chalcopyrite AgGaS2 in I-42d was studied in r2SCAN, where its calculated density equals 4.66 g/cm3, its energy relative to competing phases equals -71 meV atom⁻¹ and its energy of cohesion equals 3.54 eV/atom. As measured, AgGaS2 (I-42d) has a density of 4.72 g/cm³ (chalcopyrite, X-ray). Ca₂SbCl in R-3m, #166 was studied in r2SCAN+rVV10, where its ΔE_f equals -1.74 eV/atom. NiAs-type RhBi in P63/mmc was studied in r2SCAN, where its shear modulus equals 46 GPa and its Young's modulus (Y) equals 124 GPa. vacancy-ordered double perovskite Rb₂TiBr₆ was studied in HSE06, where its computed band gap equals 2.60 eV. Within r2SCAN, inverse Heusler Mn₂CoSi is found to have a largest atomic magnetic moment of 3.08 Bohr magnetons, a volume magnetization μ_0M of 0.78 T and an absolute DOS spin polarization at E_F of 100 %.